Ru-substituted Al$_3$Sc(111) (one Al replaced in the terminating Al/Sc plane) (relaxed Ru position: off-site) was studied in rev-vdW-DF2, where its height h of Ru above the top atoms of the bare surface equals -1.08 angstrom, its off-site relaxation distance of ruthenium equals 2.03 angstrom, its nearest Ru–Al separation equals 2.41 angstrom, its Ru Bader charge equals -2.95 e and its max. host atom displacement equals 0.54 angstrom.